Calculated properties

Crystal & Space group & Method & Result \\
\hline
La3Ir2Ge4 & C2/m & r²SCAN & electrons per atom (filled shells, La 5d) 2.2; band centre from the Fermi level (filled shells, La 5d) -2.55 eV; electrons per atom (filled shells, La 4f) 0.2; band centre from the Fermi level (filled shells, La 4f) -1.76 eV; electrons per atom (filled shells, Ir 5d) 8.0; band centre from the Fermi level (filled shells, Ir 5d) -3.05 eV \\
TiCl$_{3}$ & C2/m, monoclinic & r2SCAN+U+rVV10 & electrons per atom (filled shells, Ti 3d) 2.4; band centre from the valence band top (filled shells, Ti 3d) -2.54 eV; electrons per atom (filled shells, Cl 3p) 5.4; band centre from the valence band top (filled shells, Cl 3p) -3.22 eV \\
MnPd$_{6}$Pt & Fm$\bar{3}$m, cubic & r²SCAN & electrons per atom (filled shells, Mn 3d) 5.4; band centre from the Fermi level (filled shells, Mn 3d) -3.02 eV; electrons per atom (filled shells, Pd 4d) 9.3; band centre from the Fermi level (filled shells, Pd 4d) -2.71 eV; electrons per atom (filled shells, Pt 5d) 9.0; band centre from the Fermi level (filled shells, Pt 5d) -3.05 eV \\
C$_{14}$H$_{10}$N$_{2}$O & P2$_{1}$, monoclinic & r2SCAN+rVV10 & electrons per atom (filled shells, N 2p) 3.5; band centre from the valence band top (filled shells, N 2p) -3.71 eV \\
C$_{4}$H$_{20}$MnN$_{4}$Te$_{2}$ & C2/c, monoclinic & r2SCAN+rVV10 & electrons per atom (filled shells, N 2p) 3.9; band centre from the valence band top (filled shells, N 2p) -6.63 eV; electrons per atom (filled shells, H 1s) 0.5; band centre from the valence band top (filled shells, H 1s) -6.91 eV; electrons per atom (filled shells, Mn 3d) 5.2; band centre from the valence band top (filled shells, Mn 3d) -2.58 eV \\
BaCu$_{3}$Sb$_{2}$ & C2/m, monoclinic & r²SCAN & electrons per atom (filled shells, Sb 5p) 4.3; band centre from the Fermi level (filled shells, Sb 5p) -2.98 eV \\
orthorhombic Ho1 K3 O9 Si3 & Pmn2$_{1}$ & r²SCAN & electrons per atom (filled shells, K 3p) 6.0; band centre from the valence band top (filled shells, K 3p) -11.79 eV; electrons per atom (filled shells, Ho 5d) 1.2; band centre from the valence band top (filled shells, Ho 5d) -2.37 eV; electrons per atom (filled shells, Si 3p) 0.9; band centre from the valence band top (filled shells, Si 3p) -3.78 eV \\
beta′-As$_{2}$Te$_{3}$ & - & r2SCAN+rVV10 & electrons per atom (filled shells, Te 5p) 4.1; band centre from the valence band top (filled shells, Te 5p) -2.77 eV \\
Sr$_{2}$CoOsO$_{6}$ & P$\bar{1}$, triclinic & r2SCAN+U & electrons per atom (filled shells, Co 3d) 7.1; band centre from the Fermi level (filled shells, Co 3d) -3.59 eV; electrons per atom (filled shells, Os 5d) 5.1; band centre from the Fermi level (filled shells, Os 5d) -5.45 eV; electrons per atom (filled shells, O 2p) 5.1; band centre from the Fermi level (filled shells, O 2p) -3.79 eV \\
Ta$_{4}$Ru$_{5}$Sn & P4/mmm, tetragonal & r²SCAN & electrons per atom (filled shells, Sn 5p) 2.6; band centre from the Fermi level (filled shells, Sn 5p) -4.99 eV \\
Gd$_{3}$NSe$_{3}$ & Pnma, orthorhombic & r²SCAN & electrons per atom (filled shells, Se 4p) 4.7; band centre from the valence band top (filled shells, Se 4p) -2.14 eV \\
Ac$_{2}$SeF$_{4}$ & R$\bar{3}$m, rhombohedral & r²SCAN & electrons per atom (filled shells, F 2p) 5.4; band centre from the valence band top (filled shells, F 2p) -4.68 eV \\